DFT results

N dangling bond (backed by two Si) with added H near the interface of Si3N4 on the polar faces of GaN, amorphous Si3N4 on GaN(0001) (Ga face), interface no. 1, 3.3 Å from the interface into the Si3N4 by HISS (remark: one site in one model; the defect moves or rebonds away from this site; a lower structure may be missing; not checked against measurements) → binding energy (positive if bound) relative to a free H atom (Fermi level at mid-gap of GaN) 3.88 eV, binding energy (positive if bound) relative to a free H atom (Fermi level at the CBM of GaN) 1.85 eV